PBEsol gives Sr₃HfSnO₇ in I4mm an average electron effective mass of 0.43 mₑ.